Computed values

Compound  Symmetry  Method  Remark  Energy of formation [eV/atom]  experimental value
Sc₂SrBaTe₆  Cm, no. 8  MACE-MPA-0+D3(BJ) (machine-learned potential)  doubtful: it relaxed to a cell whose proportions differ from the given one's by over 8%  -1.19  -
beta-selenious anhydride  Pmc2₁, no. 26  LDA  doubtful: it includes the strain energy of another functional's geometry  -0.93  SeO2 (P42/mbc): formation enthalpy = -230 kJ/mol (298 K)
Mg₃Be₂Se₅  R3m, no. 160  rev-vdW-DF2  -  -1.02  -
Al₃Cu₃Rh₂  P6̄2m, no. 189  HSE06  doubtful: it includes the strain energy of another functional's geometry  -0.62  -
MoRb₂OBr₅  I4mm, no. 107  LDA  doubtful: it includes the strain energy of another functional's geometry  -1.58  -
Ca₄NPTe  Cmcm, no. 63  r²SCAN  -  -1.43  -
Cd₄ZnBeS₆  Cm, no. 8  PET-OMAD-S+D3(BJ) (machine-learned potential)  -  -0.78  -
GaIn3As2PSb  Cm  PBEsol  -  -0.16  -
InKSe₂  I4̄m2, no. 119  TPSS  -  -0.91  -
Sc₄CS₂  Cmmm, no. 65  r²SCAN  -  -1.53  -
TlY₂CsS₄  P6̄m2, no. 187  SCAN  doubtful: the cell isn't fully relaxed  -1.95  -
NiCoLa₂O₆  R3̄, no. 148  HSE06  -  -2.44  -
NbY₂KO₆  R3, no. 146  r2SCAN+D3(BJ)  doubtful: it includes the strain energy of another functional's geometry  -3.29  -
CdSnO3  Cmcm  r²SCAN  -  -1.57  -
ordered Ba₀.₇₅Sr₀.₂₅O  Cmmm, no. 65  r2SCAN+D3(BJ)  -  -2.86  -
Ga₂Br₄ICl  Cm, no. 8  MACE-MPA-0+D3(BJ) (machine-learned potential)  -  -1.05  -